crystal  symmetry  case  functional  computed band gap [eV]
ScTaCo2Bi2(110) surface  Pmn21  7.7 Å thick  DFT (PBEsol)  0.00